First-principles data

[HSE06 on r²SCAN geometries] amorphous form of In2O3, O atom (of those within 4 Å) whose 1s level changes most at an O vacancy holding one H (charge +1) (remark: such values missed their lab check; a learned potential made the glass; some sites include a lasting rearrangement of the glass): ¹⁷O NMR quadrupolar coupling magnitude abs(C_Q), averaged over 12 sites = 4.20 MHz, 12-site minimum of the magnitude of C_Q = eQV_zz/h for O-17 = 1.68 MHz, largest absolute ¹⁷O quadrupole coupling constant C_Q among 12 sites = 6.27 MHz, SD (1σ) of abs(C_Q) for ¹⁷O over 12 sites = 1.57 MHz, size of the quadrupole coupling C_Q of ¹⁷O (mean over the 7 sites where it's bonded to 3 In) = 5.38 MHz, size of the quadrupole coupling C_Q of ¹⁷O (mean over the 5 sites where it's bonded to 4 In) = 2.56 MHz
[HSE06 on r²SCAN geometries] amorphous In-Ga-Zn oxide (In:Ga:Zn = 1:1:4), hydroxyl's O at interstitial H (charge +1) (remark: such values missed their lab check; a learned potential made the glass; some sites include a lasting rearrangement of the glass): ¹⁷O NMR quadrupolar coupling magnitude abs(C_Q), averaged over 15 sites = 5.08 MHz, 15-site minimum of the magnitude of C_Q = eQV_zz/h for O-17 = 3.93 MHz, largest absolute ¹⁷O quadrupole coupling constant C_Q among 15 sites = 7.29 MHz, SD (1σ) of abs(C_Q) for ¹⁷O over 15 sites = 0.87 MHz, unsigned ¹⁷O QCC (C_Q), avg. of the 3 O(1 Ga, 2 Zn) sites = 5.09 MHz, unsigned ¹⁷O QCC (C_Q), avg. of the 4 O(1 In, 2 Zn) sites = 4.64 MHz
[r2SCAN meta-GGA] amorphous In-Ga-Zn oxide (In:Ga:Zn = 1:3:2), hydroxyl's O at interstitial H (charge +1) (remark: such values missed their lab check; a learned potential made the glass): unsigned ¹⁷O QCC (C_Q), avg. of the 3 O(1 In, 2 Zn) sites = 5.13 MHz
[r2SCAN meta-GGA] amorphous indium-zinc oxide (2:1 In:Zn), O atom (of those within 4 Å) whose 1s level changes most at an O vacancy (charge +2) (remark: such values missed their lab check; a learned potential made the glass; some sites include a lasting rearrangement of the glass): ¹⁷O NMR quadrupolar coupling magnitude abs(C_Q), averaged over 8 sites = 2.52 MHz, 8-site minimum of the magnitude of C_Q = eQV_zz/h for O-17 = 1.48 MHz, largest absolute ¹⁷O quadrupole coupling constant C_Q among 8 sites = 4.96 MHz, SD (1σ) of abs(C_Q) for ¹⁷O over 8 sites = 1.12 MHz, unsigned ¹⁷O QCC (C_Q), avg. of the 3 O(3 In, 1 Zn) sites = 1.98 MHz, size of the quadrupole coupling C_Q of ¹⁷O (mean over the 3 sites where it's bonded to 4 In) = 2.31 MHz
[HSE06 on r²SCAN geometries] a-InGaZnO4 at a low density of 4.75 g/cm³, hydroxyl's O at an O vacancy holding two H (charge +2) (remark: such values missed their lab check; a learned potential made the glass; some sites include a lasting rearrangement of the glass): ¹⁷O NMR quadrupolar coupling magnitude abs(C_Q), averaged over 8 sites = 6.70 MHz, 8-site minimum of the magnitude of C_Q = eQV_zz/h for O-17 = 3.84 MHz, largest absolute ¹⁷O quadrupole coupling constant C_Q among 8 sites = 8.22 MHz, SD (1σ) of abs(C_Q) for ¹⁷O over 8 sites = 1.48 MHz
[LAK on r²SCAN geometries] amorphous phase of In-Ga-Zn-O with 3:1:2 cation stoichiometry, O atom (of those within 4 Å) whose 1s level changes most at an O vacancy holding one H (charge -1; with two electrons trapped on metals) (remark: such values missed their lab check; a learned potential made the glass; most sites may ionize in a larger cell; some sites include a lasting rearrangement of the glass; most sites are probably less stable than at charge +1): ¹⁷O NMR quadrupolar coupling magnitude abs(C_Q), averaged over 10 sites = 3.58 MHz, 10-site minimum of the magnitude of C_Q = eQV_zz/h for O-17 = 1.38 MHz, largest absolute ¹⁷O quadrupole coupling constant C_Q among 10 sites = 5.01 MHz, SD (1σ) of abs(C_Q) for ¹⁷O over 10 sites = 1.29 MHz
[r2SCAN meta-GGA] amorphous gallium-zinc oxide (1:2 Ga:Zn), O atom (of those within 4 Å) whose 1s level changes most at an O vacancy holding one H (charge +1) (remark: such values missed their lab check; a learned potential made the glass; some sites include a lasting rearrangement of the glass): ¹⁷O NMR quadrupolar coupling magnitude abs(C_Q), averaged over 5 sites = 3.36 MHz, 5-site minimum of the magnitude of C_Q = eQV_zz/h for O-17 = 1.63 MHz, largest absolute ¹⁷O quadrupole coupling constant C_Q among 5 sites = 5.98 MHz, SD (1σ) of abs(C_Q) for ¹⁷O over 5 sites = 1.82 MHz
[LAK on r²SCAN geometries] amorphous In-Ga oxide (In:Ga = 1:2), O atom (of those within 4 Å) whose 1s level changes most at interstitial H (charge -1) (remark: such values missed their lab check; a learned potential made the glass; some sites include a lasting rearrangement of the glass; most sites probably have a lower form): ¹⁷O NMR quadrupolar coupling magnitude abs(C_Q), averaged over 8 sites = 4.37 MHz, 8-site minimum of the magnitude of C_Q = eQV_zz/h for O-17 = 2.51 MHz, largest absolute ¹⁷O quadrupole coupling constant C_Q among 8 sites = 5.64 MHz, SD (1σ) of abs(C_Q) for ¹⁷O over 8 sites = 1.32 MHz
[r2SCAN meta-GGA] amorphous indium-zinc oxide (1:2 In:Zn), hydroxyl's O at interstitial H (charge +1) (remark: such values missed their lab check; a learned potential made the glass; some sites aren't minima in HSE06; some sites include a lasting rearrangement of the glass): ¹⁷O NMR quadrupolar coupling magnitude abs(C_Q), averaged over 8 sites = 5.00 MHz, 8-site minimum of the magnitude of C_Q = eQV_zz/h for O-17 = 2.92 MHz, largest absolute ¹⁷O quadrupole coupling constant C_Q among 8 sites = 6.76 MHz, SD (1σ) of abs(C_Q) for ¹⁷O over 8 sites = 1.45 MHz
[HSE06 on r²SCAN geometries] amorphous indium-zinc oxide (5:1 In:Zn), hydroxyl's O at interstitial H (charge -1; with two electrons trapped on metals) (remark: such values missed their lab check; a learned potential made the glass; most sites may ionize in a larger cell; most sites include a lasting rearrangement of the glass; most sites are probably less stable than at charge +1): ¹⁷O NMR quadrupolar coupling magnitude abs(C_Q), averaged over 8 sites = 4.49 MHz, 8-site minimum of the magnitude of C_Q = eQV_zz/h for O-17 = 1.98 MHz, largest absolute ¹⁷O quadrupole coupling constant C_Q among 8 sites = 6.68 MHz, SD (1σ) of abs(C_Q) for ¹⁷O over 8 sites = 1.46 MHz
[HSE06 on r²SCAN geometries] amorphous phase of In-Ga-Zn-O with 1:3:6 cation stoichiometry, O atom (of those within 4 Å) whose 1s level changes most at interstitial H (charge -1) (remark: such values missed their lab check; a learned potential made the glass; some sites include a lasting rearrangement of the glass; most sites probably have a lower form): unsigned ¹⁷O QCC (C_Q), avg. of the 3 O(1 Ga, 3 Zn) sites = 2.77 MHz
[r2SCAN meta-GGA] amorphous form of Ga2O3, O atom (of those within 4 Å) whose 1s level changes most at interstitial H (charge -1) (remark: such values missed their lab check; a learned potential made the glass; some sites aren't minima in HSE06; some sites include a lasting rearrangement of the glass; most sites probably have a lower form): ¹⁷O NMR quadrupolar coupling magnitude abs(C_Q), averaged over 16 sites = 4.49 MHz, 16-site minimum of the magnitude of C_Q = eQV_zz/h for O-17 = 2.36 MHz, largest absolute ¹⁷O quadrupole coupling constant C_Q among 16 sites = 6.23 MHz, SD (1σ) of abs(C_Q) for ¹⁷O over 16 sites = 1.06 MHz